1. Ag2YLa (space group P4/mmm, tetragonal): PET-OMat-S (machine-learned potential) formation energy per atom -0.31 eV atom⁻¹
2. Al8Pt4MoTaTi2 (space group Fmm2, orthorhombic): PBEsol DOS within ~0.4 eV of EF 0.707 states/eV per atom, maximum zone-centre vibrational frequency of the computational cell 347.3 1/cm, mixing energy relative to TiMoPt2Al4 and TiTaPt2Al4 in the Pmm2 structure 0.295 meV atom⁻¹
3. CoZnAg4Ba4O4Se4 (space group Cmmm, orthorhombic): PBEsol DOS within ~0.4 eV of EF 0.209 states/eV per atom, spin polarization near EF -77.41 %, maximum zone-centre vibrational frequency of the computational cell 440.8 1/cm, maximum local spin moment 2.245 μ_B
4. Fe2ZnAl (space group I-4m2): PET-OMat-S (machine-learned potential) V/N 12.7 A^3/atom